Relaxed structures from a DFT study of interstitial H in amorphous In-Mg oxide (In:Mg = 5:1)

They can include metastable forms and reference structures, such as a clean host or a free molecule. Learned potentials proposed many of the starting structures, and made any amorphous part.

A periodic cell (HIn50Mg10O85, charge +1), relaxed in r2SCAN:
146
Lattice="12.3427 0 0 0 12.3427 0 0 0 12.3427" pbc="T T T"
O 10.665 2.61 0.077
O 12.297 9.464 0.112
In 1.775 10.553 0.075
In 5.255 0.057 0.243
In 5.208 3.169 0.18
Mg 1.908 1.505 0.255
O 8.318 4.016 0.326
O 1.73 6.241 0.334
Mg 11.263 0.733 0.524
O 3.832 1.528 0.718
In 5.126 8.935 0.828
O 3.609 4.308 0.87
O 7.084 7.64 0.921
In 8.31 11.043 0.933
O 0.818 12.285 0.894
O 9.245 0.509 1.021
O 6.28 10.764 0.961
O 9.332 9.259 1.059
Mg 1.678 4.303 1.21
In 10.217 4.344 1.237
In 7.099 5.599 1.332
O 2.736 9.291 1.501
O 4.478 6.891 1.986
O 12.216 7.369 1.97
In 11.354 9.32 2.045
O 6.084 3.987 2.147
O 9.202 6.018 2.103
In 2.16 7.354 2.103
O 1.721 2.543 2.321
Mg 8.473 7.93 2.359
O 5.573 0.767 2.615
O 11.503 1.405 2.698
In 3.522 1.49 2.892
In 4.21 4.841 2.864
O 10.787 11.155 2.885
O 2.097 5.378 2.971
In 9.578 0.664 3.139
O 11.227 4.288 3.14
O 5.005 9.658 3.078
In 0.466 12.072 3.056
O 8.1 11.132 3.202
O 2.608 12.039 3.249
In 11.011 6.403 3.424
O 8.673 2.527 3.453
O 0.67 9.885 3.462
In 2.908 10.033 3.528
O 10.043 8.342 3.604
In 6.52 2.436 3.671
O 7.119 7.281 3.713
In 6.103 11.417 3.728
In 0.323 2.756 3.922
O 4.365 3.055 4.044
In 5.051 7.721 3.965
O 2.754 7.959 4.139
In 9.587 10.259 4.491
H 6.377 4.787 4.787
O 4.539 5.779 4.761
In 9.666 3.645 4.898
O 0.144 6.904 4.927
O 7.043 4.102 4.986
In 2.125 5.987 4.976
O 0.537 0.582 5.051
O 6.71 0.847 5.125
O 9.618 0.056 5.221
O 9.936 5.73 5.282
O 1.617 3.847 5.397
In 8.233 6.946 5.377
In 0.501 9.079 5.391
O 5.315 10.821 5.639
O 3.66 1.163 5.762
O 11.412 2.831 5.754
O 2.256 10.273 5.757
O 8.49 9.023 5.881
In 3.52 3.203 6.132
O 5.158 8.24 6.128
O 11.06 10.179 6.07
In 2.082 0.015 6.423
In 11.331 0.027 6.473
In 8.198 0.779 6.649
In 11.486 6.45 6.721
In 5.278 0.262 6.781
O 8.838 2.952 6.818
In 6.698 9.654 6.815
O 7.18 6.072 6.921
O 2.791 6.189 6.912
In 4.904 6.288 6.869
In 6.943 3.836 7.132
In 3.69 9.581 7.092
In 0.462 3.285 7.272
O 0.327 8.191 7.278
O 4.883 4.216 7.353
O 6.428 1.76 7.72
In 9.886 9.252 7.715
O 7.213 11.536 7.683
O 0.552 12.264 7.812
O 2.339 2.78 7.941
O 9.933 7.131 7.908
O 3.579 11.704 7.869
O 9.883 0.533 7.999
O 0.129 5.212 8.032
O 7.932 9.002 8.527
O 5.273 9.73 8.504
Mg 7.473 7.065 8.616
In 9.82 2.597 8.678
In 1.847 6.399 8.729
O 2.785 8.445 8.727
O 5.496 6.605 8.936
O 11.906 2.466 9.132
In 0.694 9.243 9.063
O 6.941 3.907 9.25
O 11.082 10.088 9.156
Mg 5.06 4.686 9.479
In 6.922 10.624 9.709
Mg 0.413 0.168 9.784
O 9.931 4.405 9.782
In 6.451 1.792 9.856
In 10.501 6.493 9.866
In 4.706 8.281 9.872
Mg 9.654 12.258 9.94
In 2.59 2.984 10.013
O 3.1 5.191 9.985
O 0.334 7.274 9.986
In 3.443 11.785 9.951
O 8.629 1.654 10.2
O 1.508 10.735 10.235
O 8.32 6.655 10.308
O 5.594 12.227 10.257
O 4.649 2.898 10.387
O 2.125 0.995 10.546
In 7.963 4.718 10.781
In 11.732 3.602 10.928
O 6.38 9.057 11.023
O 8.698 10.779 10.984
Mg 10.83 10.113 11.144
O 11.237 12.189 11.053
O 10.374 8.103 11.194
In 8.292 8.348 11.613
O 5.89 5.129 11.747
O 3.927 7.965 11.712
O 1.292 3.285 11.763
O 3.763 11.025 11.894
O 11.251 5.41 11.953
In 3.73 5.955 11.955
O 6.629 1.688 12.108
In 12.297 7.272 12.13
Mg 8.628 2.009 12.23

A periodic cell (HIn50Mg10O85, charge +1), relaxed in HSE06:
146
Lattice="12.3427 0 0 0 12.3427 0 0 0 12.3427" pbc="T T T"
O 10.674 2.61 0.075
O 12.282 9.463 0.11
In 1.754 10.56 0.077
In 5.245 0.046 0.229
Mg 1.909 1.496 0.238
In 5.204 3.17 0.176
O 8.338 4.019 0.303
O 1.741 6.256 0.333
Mg 11.259 0.728 0.524
O 3.836 1.53 0.72
O 3.628 4.329 0.872
O 7.09 7.612 0.919
In 5.171 8.884 0.866
O 6.274 10.749 0.923
In 8.301 11.047 0.94
O 0.813 12.29 0.906
O 9.238 0.509 1.037
O 9.31 9.265 1.05
Mg 1.7 4.307 1.204
In 10.233 4.365 1.206
In 7.119 5.57 1.315
O 2.706 9.299 1.496
O 4.484 6.925 2.011
O 12.214 7.379 1.959
In 11.352 9.326 2.039
O 9.194 6.011 2.087
In 2.174 7.359 2.097
O 6.089 3.99 2.154
O 1.717 2.56 2.323
Mg 8.471 7.919 2.359
O 5.562 0.761 2.642
O 11.502 1.405 2.73
In 3.512 1.492 2.874
In 4.226 4.852 2.869
O 10.781 11.152 2.887
O 2.125 5.394 2.969
O 11.24 4.319 3.09
O 4.995 9.674 3.085
In 0.455 12.082 3.082
In 9.584 0.662 3.157
O 8.091 11.138 3.209
O 2.592 12.055 3.277
In 11.01 6.414 3.412
O 8.665 2.506 3.509
O 0.663 9.902 3.475
In 2.896 10.043 3.505
O 10.048 8.35 3.578
In 6.506 2.429 3.688
O 7.121 7.322 3.735
In 6.105 11.425 3.749
In 0.311 2.803 3.896
O 4.351 3.046 4.034
In 5.05 7.739 3.979
O 2.747 7.972 4.128
In 9.583 10.248 4.485
H 6.354 4.773 4.812
O 4.557 5.793 4.752
In 9.651 3.658 4.914
O 0.143 6.911 4.917
O 7.016 4.088 5.005
In 2.131 6.001 4.968
O 0.51 0.549 5.091
O 6.709 0.854 5.147
O 9.621 0.031 5.238
O 9.925 5.744 5.264
O 1.635 3.861 5.383
In 8.22 6.95 5.387
In 0.52 9.084 5.39
O 5.347 10.828 5.65
O 11.43 2.918 5.71
O 3.651 1.166 5.826
O 2.277 10.262 5.766
O 8.488 9.021 5.877
In 3.507 3.199 6.132
O 5.157 8.243 6.139
O 11.051 10.146 6.069
In 2.076 12.335 6.428
In 11.327 12.308 6.501
In 8.201 0.768 6.655
In 11.499 6.471 6.705
In 5.279 0.255 6.794
O 8.835 2.95 6.829
In 6.703 9.656 6.821
O 7.182 6.068 6.927
O 2.803 6.211 6.895
In 4.908 6.285 6.862
In 6.934 3.819 7.14
In 3.692 9.568 7.112
In 0.455 3.317 7.252
O 4.879 4.214 7.332
O 0.362 8.196 7.267
O 6.429 1.746 7.735
In 9.88 9.239 7.715
O 7.223 11.53 7.694
O 0.555 12.234 7.822
O 2.316 2.827 7.944
O 9.971 7.134 7.908
O 3.582 11.684 7.879
O 9.884 0.541 8.002
O 0.151 5.239 7.993
O 7.935 8.993 8.507
O 5.282 9.716 8.509
Mg 7.448 7.068 8.624
In 9.81 2.604 8.684
In 1.857 6.401 8.711
O 2.798 8.434 8.743
O 5.484 6.597 8.931
O 11.883 2.521 9.102
In 0.692 9.219 9.068
O 11.087 10.055 9.148
O 6.926 3.898 9.25
Mg 5.047 4.674 9.46
In 6.931 10.619 9.709
Mg 0.419 0.111 9.789
O 9.924 4.413 9.788
In 6.442 1.784 9.862
In 10.496 6.491 9.863
In 4.726 8.274 9.877
In 3.431 11.784 9.948
In 2.585 2.975 10.002
O 3.096 5.197 9.979
O 0.338 7.262 9.984
Mg 9.648 12.277 9.951
O 8.622 1.667 10.2
O 1.505 10.707 10.238
O 8.318 6.649 10.301
O 5.594 12.219 10.257
O 4.636 2.896 10.386
O 2.113 0.99 10.526
In 7.955 4.716 10.764
In 11.734 3.591 10.925
O 6.418 9.038 10.996
O 8.696 10.8 10.974
O 11.237 12.184 11.049
Mg 10.816 10.104 11.13
O 10.369 8.085 11.197
In 8.298 8.331 11.62
O 1.301 3.283 11.745
O 3.997 7.944 11.728
O 5.901 5.112 11.756
O 11.277 5.403 11.941
In 3.72 5.947 11.931
O 3.72 11.076 11.889
O 6.615 1.687 12.108
In 12.3 7.271 12.127
Mg 8.625 2.008 12.232

A periodic cell (HIn50Mg10O85, charge +1), relaxed in r2SCAN:
146
Lattice="12.3427 0 0 0 12.3427 0 0 0 12.3427" pbc="T T T"
O 12.225 9.531 0.12
In 1.682 10.642 0.099
In 5.119 3.218 0.194
In 5.265 0.12 0.291
Mg 1.89 1.594 0.332
O 8.37 4.02 0.339
O 1.605 6.266 0.391
Mg 11.237 0.697 0.483
In 4.773 9.166 0.749
O 3.825 1.558 0.751
O 7.323 7.161 0.772
O 0.776 0.018 0.934
O 3.553 4.395 0.877
In 8.269 11.026 0.933
O 9.239 0.484 1.02
O 9.271 9.243 1.031
O 6.23 10.779 0.971
In 10.386 4.311 1.115
Mg 1.515 4.382 1.38
O 2.659 9.381 1.519
In 7.421 5.407 1.815
O 4.4 7.094 1.981
O 12.246 7.485 1.963
O 6.043 3.96 2.113
In 2.14 7.415 2.132
In 11.341 9.383 2.066
O 9.42 5.861 2.243
O 1.757 2.551 2.345
Mg 8.551 7.865 2.264
O 11.902 4.494 2.548
O 5.579 0.828 2.667
O 11.475 1.467 2.773
In 4.243 4.936 2.846
O 10.755 11.193 2.912
In 3.539 1.54 2.961
O 2.173 5.452 3.001
O 4.939 9.764 3.119
In 9.553 0.649 3.171
O 8.073 11.127 3.211
In 0.421 12.161 3.153
O 8.706 2.54 3.336
O 2.546 12.123 3.289
In 11.154 6.367 3.386
O 7.125 7.11 3.534
O 10.052 8.327 3.539
O 0.635 9.98 3.508
In 2.861 10.125 3.579
In 6.537 2.517 3.775
In 6.097 11.475 3.773
In 0.298 2.905 3.856
In 5.057 7.801 3.915
O 4.397 3.137 4.075
O 2.627 8.064 4.191
In 9.546 10.189 4.483
O 4.468 5.906 4.717
O 0.174 6.861 4.929
In 9.41 3.61 5.024
O 7.315 4.08 5.033
In 2.18 6.016 4.995
O 0.449 0.618 5.245
O 6.738 0.857 5.167
O 9.963 5.714 5.179
In 8.157 6.78 5.276
O 9.62 12.319 5.271
O 1.653 3.862 5.386
In 0.584 9.013 5.377
O 11.383 3.2 5.58
O 3.659 1.143 5.728
O 5.331 10.839 5.693
O 8.425 8.897 5.825
O 2.261 10.336 5.78
In 3.527 3.186 6.126
O 5.187 8.255 6.088
O 11.028 10.02 6.056
In 2.066 0.062 6.521
In 11.327 12.117 6.574
In 8.217 0.715 6.706
In 11.448 6.385 6.665
In 5.271 0.279 6.809
In 4.932 6.277 6.805
In 6.717 9.631 6.835
O 7.17 6.054 6.917
O 2.823 6.177 6.928
O 8.857 2.824 6.956
In 6.941 3.807 7.107
In 3.726 9.63 7.065
In 0.448 3.318 7.181
O 4.881 4.204 7.344
O 0.37 8.124 7.273
In 9.839 9.152 7.694
O 7.238 11.502 7.742
O 6.403 1.745 7.764
O 2.287 2.631 7.877
O 9.932 7.055 7.89
O 0.58 11.846 7.905
O 3.599 11.754 7.92
O 9.926 0.434 8.045
O 0.108 5.206 8.034
O 7.909 8.952 8.545
O 5.276 9.741 8.526
In 1.771 6.522 8.649
Mg 7.463 7.017 8.593
In 9.87 2.486 8.74
O 2.77 8.535 8.672
O 5.473 6.629 8.881
In 0.677 9.4 8.952
O 11.979 2.385 9.063
O 10.998 10.037 9.135
O 6.94 3.922 9.27
Mg 5.051 4.736 9.457
O 9.998 4.34 9.732
Mg 0.417 0.164 9.807
In 10.555 6.483 9.836
In 4.662 8.263 9.842
In 6.889 10.587 9.758
In 6.429 1.815 9.882
O 3.002 5.191 9.875
In 2.571 2.966 9.953
O 0.332 7.379 9.973
In 3.449 11.768 10.007
Mg 9.617 12.191 9.954
O 8.609 1.609 10.229
O 8.345 6.583 10.243
O 1.528 10.742 10.299
O 5.582 12.232 10.33
O 4.623 2.964 10.409
O 2.135 0.997 10.578
In 11.806 3.603 10.842
In 8.104 4.649 10.758
O 8.651 10.759 10.998
O 11.224 12.139 11.032
O 6.32 8.998 11.09
Mg 10.774 10.072 11.127
O 10.342 8.083 11.188
O 5.689 5.266 11.523
O 3.78 7.947 11.638
In 8.261 8.245 11.591
O 1.319 3.337 11.745
O 11.253 5.447 11.802
In 3.431 5.937 11.829
H 6.079 6.065 11.942
O 3.767 10.999 11.99
O 6.597 1.787 12.119
In 12.253 7.349 12.113
Mg 8.618 1.996 12.26
O 10.7 2.569 12.307

A periodic cell (HIn50Mg10O85, charge +1), relaxed in HSE06:
146
Lattice="12.3427 0 0 0 12.3427 0 0 0 12.3427" pbc="T T T"
O 12.211 9.528 0.118
In 1.658 10.652 0.091
In 5.115 3.223 0.196
In 5.254 0.118 0.262
Mg 1.888 1.595 0.327
O 8.387 4.023 0.319
O 1.62 6.292 0.394
Mg 11.233 0.692 0.48
O 3.83 1.557 0.749
O 7.347 7.116 0.767
In 4.721 9.19 0.793
O 0.773 0.02 0.936
O 3.569 4.414 0.883
O 6.211 10.775 0.93
In 8.25 11.023 0.929
O 9.229 0.477 1.022
O 9.239 9.242 1.02
In 10.405 4.326 1.096
Mg 1.534 4.393 1.382
O 2.628 9.395 1.519
In 7.443 5.379 1.809
O 4.388 7.134 1.994
O 12.236 7.488 1.955
O 6.045 3.968 2.126
In 2.136 7.422 2.14
In 11.333 9.382 2.06
O 9.426 5.834 2.249
O 1.756 2.56 2.341
Mg 8.541 7.855 2.261
O 11.902 4.504 2.542
O 5.564 0.827 2.697
O 11.476 1.459 2.792
In 3.532 1.539 2.944
In 4.246 4.935 2.859
O 10.746 11.184 2.906
O 2.185 5.463 3.003
O 4.921 9.781 3.128
In 9.556 0.643 3.173
O 8.058 11.129 3.209
In 0.414 12.159 3.164
O 2.537 12.132 3.309
O 8.694 2.509 3.382
In 11.15 6.372 3.383
O 7.128 7.114 3.543
O 10.049 8.332 3.518
O 0.624 9.988 3.518
In 2.846 10.131 3.581
In 6.525 2.506 3.799
In 0.29 2.921 3.839
In 6.096 11.486 3.796
In 5.065 7.813 3.913
O 4.38 3.124 4.074
O 2.603 8.073 4.181
In 9.54 10.189 4.475
O 4.469 5.925 4.703
O 0.168 6.869 4.921
In 9.401 3.61 5.04
In 2.18 6.027 4.99
O 7.308 4.048 5.056
O 0.44 0.57 5.242
O 6.726 0.857 5.192
O 9.956 5.721 5.18
In 8.162 6.798 5.279
O 9.609 12.305 5.276
O 1.651 3.866 5.378
In 0.587 9.022 5.378
O 11.383 3.2 5.567
O 5.347 10.844 5.7
O 3.646 1.15 5.801
O 8.415 8.905 5.802
O 2.279 10.314 5.79
In 3.51 3.188 6.136
O 5.184 8.257 6.083
O 11.016 10.019 6.056
In 2.06 0.026 6.509
In 11.316 12.116 6.576
In 8.21 0.707 6.71
In 11.461 6.407 6.656
In 5.265 0.268 6.83
In 4.943 6.276 6.792
In 6.721 9.633 6.827
O 7.177 6.058 6.907
O 2.836 6.193 6.91
O 8.848 2.816 6.964
In 6.932 3.796 7.116
In 3.729 9.61 7.087
In 0.44 3.338 7.171
O 4.882 4.209 7.322
O 0.389 8.137 7.261
In 9.856 9.156 7.693
O 7.23 11.501 7.742
O 6.393 1.735 7.781
O 2.275 2.718 7.9
O 9.97 7.071 7.891
O 3.595 11.722 7.929
O 0.57 11.913 7.893
O 9.914 0.438 8.049
O 0.128 5.227 7.996
O 7.93 8.956 8.505
O 5.291 9.722 8.521
In 1.798 6.495 8.643
Mg 7.46 7.026 8.585
In 9.862 2.494 8.736
O 2.788 8.507 8.691
O 5.478 6.622 8.867
O 11.953 2.431 9.044
In 0.69 9.331 8.99
O 11.037 9.998 9.134
O 6.934 3.918 9.273
Mg 5.051 4.739 9.459
O 10.002 4.346 9.734
In 6.912 10.585 9.744
Mg 0.425 0.127 9.802
In 10.556 6.482 9.831
In 4.705 8.252 9.847
In 6.42 1.815 9.887
O 3.013 5.207 9.895
In 2.576 2.964 9.959
O 0.345 7.346 9.974
In 3.441 11.762 10.005
Mg 9.615 12.231 9.974
O 8.607 1.639 10.233
O 8.354 6.572 10.225
O 1.527 10.72 10.29
O 5.578 12.226 10.327
O 4.62 2.966 10.415
O 2.135 0.99 10.563
In 8.114 4.643 10.739
In 11.803 3.588 10.841
O 6.389 8.982 11.032
O 8.656 10.799 10.985
O 11.231 12.143 11.027
Mg 10.76 10.071 11.11
O 10.343 8.068 11.19
O 5.684 5.261 11.531
O 3.852 7.947 11.65
In 8.267 8.211 11.599
O 1.322 3.331 11.725
O 11.274 5.439 11.795
In 3.441 5.953 11.836
H 6.083 6.045 11.957
O 3.739 11.011 11.99
O 6.583 1.79 12.118
In 12.253 7.343 12.113
Mg 8.613 1.998 12.266
O 10.71 2.572 12.317

A periodic cell (HIn50Mg10O85, charge +1), relaxed in r2SCAN:
146
Lattice="12.3427 0 0 0 12.3427 0 0 0 12.3427" pbc="T T T"
O 12.266 9.524 0.091
In 1.741 10.587 0.066
O 10.755 2.544 0.179
In 5.183 3.186 0.219
In 5.224 0.08 0.257
Mg 11.2 0.554 0.319
Mg 1.89 1.535 0.306
O 8.35 4.009 0.327
O 1.711 6.25 0.357
O 3.813 1.546 0.766
In 5.114 8.92 0.817
O 3.579 4.325 0.927
O 7.104 7.654 0.897
In 8.264 11.021 0.869
O 0.722 12.338 0.924
O 9.269 0.458 0.995
O 9.346 9.29 1.032
O 6.242 10.777 0.959
In 10.245 4.443 1.145
Mg 1.596 4.351 1.308
In 7.11 5.627 1.367
O 2.713 9.325 1.488
O 12.244 7.459 1.944
H 11.365 2.121 2.041
O 4.461 6.962 1.999
In 11.362 9.402 2.037
O 9.219 6.032 2.106
In 2.152 7.38 2.112
O 6.089 4.023 2.166
Mg 8.502 7.958 2.335
O 1.71 2.527 2.397
O 5.607 0.844 2.655
O 11.665 4.461 2.706
O 11.423 1.589 2.857
In 4.24 4.894 2.902
O 10.811 11.262 2.918
In 3.565 1.536 2.957
O 2.133 5.408 3.017
O 4.989 9.707 3.086
In 0.472 12.146 3.103
In 9.45 0.586 3.157
O 8.09 11.107 3.191
O 2.595 12.095 3.252
O 8.728 2.504 3.374
In 11.062 6.419 3.373
O 10.094 8.384 3.522
O 0.66 9.955 3.464
In 2.895 10.084 3.502
O 7.081 7.264 3.612
In 6.098 11.469 3.728
In 6.573 2.584 3.762
In 0.394 3.012 3.978
In 5.034 7.776 3.972
O 4.409 3.115 4.106
O 2.684 8.035 4.154
In 9.552 10.186 4.503
O 4.44 5.874 4.78
O 0.159 6.88 4.912
In 9.471 3.597 5.025
O 7.383 4.161 5.047
In 2.174 6.045 5.013
O 0.458 0.631 5.1
O 6.744 0.895 5.142
O 9.964 5.715 5.175
O 9.601 12.338 5.245
In 8.067 6.621 5.253
In 0.549 9.036 5.356
O 1.667 3.907 5.469
O 5.357 10.831 5.638
O 3.649 1.157 5.721
O 11.417 3.143 5.671
O 2.262 10.305 5.747
O 8.466 8.864 5.834
O 11.049 10.078 6.039
O 5.148 8.245 6.124
In 3.532 3.19 6.17
In 2.066 0.031 6.415
In 11.316 12.197 6.503
In 8.204 0.741 6.693
In 11.467 6.398 6.678
In 5.276 0.262 6.771
In 6.728 9.603 6.79
In 4.907 6.28 6.875
O 8.864 2.849 6.963
O 7.139 6.059 6.979
O 2.798 6.189 6.968
In 6.945 3.811 7.103
In 3.696 9.605 7.08
In 0.444 3.318 7.294
O 0.341 8.151 7.252
O 4.885 4.2 7.367
O 6.399 1.732 7.743
In 9.85 9.118 7.658
O 7.238 11.492 7.693
O 0.566 12.08 7.811
O 2.308 2.715 7.947
O 9.946 7.022 7.929
O 3.584 11.733 7.866
O 9.918 0.466 8.006
O 0.096 5.22 8.085
O 7.918 8.961 8.527
O 5.275 9.716 8.486
Mg 7.453 7.043 8.636
In 1.82 6.441 8.745
O 2.774 8.491 8.71
In 9.832 2.509 8.777
O 5.469 6.593 8.96
In 0.674 9.296 8.994
O 11.941 2.404 9.149
O 11.013 10.018 9.092
O 6.926 3.877 9.249
Mg 5.04 4.67 9.468
Mg 0.414 0.184 9.738
In 6.883 10.601 9.693
In 6.435 1.784 9.876
O 9.926 4.314 9.858
In 10.526 6.428 9.877
In 4.671 8.279 9.863
In 3.423 11.798 9.95
Mg 9.611 12.137 9.867
In 2.576 2.982 10.029
O 3.07 5.18 9.986
O 0.348 7.339 9.991
O 8.62 1.55 10.245
O 1.496 10.745 10.229
O 8.328 6.622 10.307
O 5.58 12.218 10.275
O 4.63 2.898 10.415
O 2.095 1.002 10.572
In 7.918 4.703 10.791
O 11.219 12.098 10.927
In 11.76 3.559 10.954
O 6.348 9.047 11.024
O 8.671 10.713 10.968
Mg 10.81 10.038 11.082
O 10.369 8.062 11.195
In 8.286 8.336 11.578
O 3.905 7.946 11.708
O 1.302 3.302 11.806
O 5.888 5.123 11.783
O 11.28 5.434 11.86
O 3.719 11.074 11.907
In 3.685 5.934 11.956
O 6.61 1.705 12.131
In 12.312 7.316 12.12
Mg 8.612 1.997 12.27

A periodic cell (HIn50Mg10O85, charge +1), relaxed in HSE06:
146
Lattice="12.3427 0 0 0 12.3427 0 0 0 12.3427" pbc="T T T"
O 12.247 9.521 0.09
In 1.718 10.591 0.064
In 5.211 0.065 0.246
O 10.772 2.547 0.18
In 5.178 3.183 0.212
Mg 11.195 0.551 0.317
Mg 1.892 1.527 0.28
O 8.38 4.004 0.299
O 1.72 6.267 0.354
O 3.816 1.548 0.764
In 5.181 8.854 0.847
O 3.604 4.35 0.923
O 7.116 7.605 0.902
O 6.238 10.754 0.916
In 8.259 11.018 0.879
O 0.718 12.34 0.926
O 9.261 0.453 0.998
O 9.317 9.279 1.035
In 10.266 4.449 1.128
Mg 1.63 4.354 1.301
In 7.142 5.571 1.329
O 2.671 9.333 1.48
O 12.233 7.46 1.934
H 11.373 2.095 2.031
O 4.472 6.999 2.027
In 11.354 9.395 2.034
O 9.216 6.014 2.095
In 2.163 7.388 2.105
O 6.093 4.021 2.172
Mg 8.493 7.934 2.343
O 1.704 2.549 2.394
O 5.587 0.831 2.683
O 11.653 4.483 2.704
In 3.55 1.539 2.935
O 11.428 1.587 2.858
In 4.261 4.907 2.906
O 10.803 11.255 2.905
O 2.158 5.426 3.007
O 4.979 9.727 3.099
In 0.462 12.143 3.11
In 9.454 0.582 3.165
O 8.083 11.12 3.195
O 2.581 12.106 3.273
O 8.718 2.477 3.41
In 11.057 6.427 3.372
O 10.086 8.387 3.519
O 0.648 9.963 3.473
In 2.883 10.089 3.475
O 7.098 7.338 3.676
In 6.558 2.564 3.778
In 6.1 11.476 3.761
In 0.38 3.052 3.954
In 5.041 7.8 3.99
O 4.386 3.108 4.091
O 2.679 8.048 4.14
In 9.556 10.193 4.499
O 4.445 5.895 4.768
O 0.158 6.894 4.903
In 9.444 3.607 5.041
In 2.182 6.064 5
O 0.441 0.579 5.106
O 7.356 4.095 5.07
O 6.735 0.884 5.166
O 9.951 5.733 5.175
In 8.109 6.725 5.302
O 9.594 12.32 5.255
O 1.662 3.922 5.448
In 0.56 9.05 5.357
O 11.412 3.163 5.644
O 5.38 10.839 5.664
O 3.633 1.168 5.783
O 2.281 10.29 5.758
O 8.473 8.904 5.854
O 11.046 10.07 6.043
O 5.148 8.253 6.145
In 3.51 3.199 6.163
In 2.059 0.004 6.404
In 11.308 12.184 6.512
In 8.199 0.728 6.703
In 11.486 6.427 6.668
In 5.264 0.264 6.785
In 6.724 9.618 6.815
O 2.813 6.206 6.947
In 4.919 6.276 6.858
O 8.861 2.836 6.974
O 7.151 6.062 6.97
In 6.936 3.794 7.105
In 3.695 9.592 7.107
O 0.377 8.162 7.242
In 0.428 3.338 7.271
O 4.883 4.2 7.34
In 9.847 9.132 7.672
O 7.253 11.487 7.723
O 6.391 1.716 7.759
O 0.562 12.129 7.802
O 2.287 2.789 7.948
O 9.983 7.044 7.923
O 3.579 11.713 7.875
O 9.911 0.466 8.013
O 0.114 5.241 8.04
O 7.92 8.95 8.519
O 5.275 9.71 8.509
Mg 7.433 7.042 8.643
In 1.834 6.428 8.723
O 2.789 8.47 8.732
In 9.825 2.513 8.778
O 5.464 6.582 8.949
In 0.68 9.251 9.014
O 11.918 2.454 9.131
O 11.039 9.992 9.091
O 6.914 3.866 9.243
Mg 5.032 4.656 9.444
Mg 0.413 0.142 9.733
In 6.889 10.593 9.708
In 6.423 1.774 9.881
O 9.925 4.324 9.851
In 10.52 6.428 9.87
In 4.694 8.262 9.869
In 3.408 11.8 9.945
Mg 9.597 12.163 9.884
In 2.572 2.978 10.014
O 3.074 5.186 9.981
O 0.356 7.31 9.99
O 8.612 1.571 10.248
O 1.488 10.722 10.222
O 8.331 6.611 10.301
O 5.576 12.209 10.281
O 4.618 2.897 10.41
O 2.082 1.002 10.544
In 7.923 4.69 10.765
O 11.215 12.1 10.923
In 11.761 3.552 10.951
O 6.388 9.015 11.01
O 8.671 10.728 10.966
Mg 10.801 10.037 11.068
O 10.368 8.051 11.192
In 8.298 8.312 11.589
O 3.974 7.923 11.725
O 1.314 3.303 11.783
O 5.914 5.097 11.786
O 11.294 5.426 11.85
In 3.672 5.926 11.93
O 3.669 11.13 11.901
O 6.593 1.698 12.13
In 12.309 7.31 12.118
Mg 8.601 1.99 12.27
